DFT results

Formula & System & Functional & Remark & M$_{tot}$ (spin) for charge state +1 [Bohr magnetons] & Nearest-neighbor distance of the O atom, to C, charge state +1 [Å] & IAO atomic charge of O for the defect in charge state +1 [e] & Largest Hirshfeld-projected spin on any one atom, an O atom, charge state +1 [Bohr magnetons] \\
\hline
extra O atom at the dangling bond of a C atom bound to three Si atoms near the interface of SiO$_{2}$ on the (0001) and (000-1) faces of 4H-SiC & 0.9 Å into the 4H-SiC from interface 2, the C face, (000-1), of 4H-SiC against SiO2 & HSE06 & one site in one model & 2 & 1.248 & -0.19 & 0.78 \\